Simulation summary

| crystal | system | functional | result |
|---|---|---|---|
| single Zr_Rh defect on a site 4.5 Å under the stepped (211) surface of Rh | - | rev-vdW-DF2 | height of Zr above the clean surface's top atoms -4.52 Å; displacement of Zr from the lattice site 0.03 Å; distance from Zr to the nearest Rh 2.72 Å; Bader charge of Zr 1.56 e; largest displacement of a host atom 0.09 Å |
| Zr_Ni in δ-Ni₂Si(100) (Ni-terminated, 4.4 Å below the surface) | b < a < c setting | rev-vdW-DF2 | height of Zr above the clean surface's top atoms -4.13 Å; displacement of Zr from the lattice site 0.27 Å; distance from Zr to the nearest Ni 2.59 Å; distance from Zr to the nearest Si 2.63 Å; Bader charge of Zr 1.39 e; largest displacement of a host atom 0.54 Å |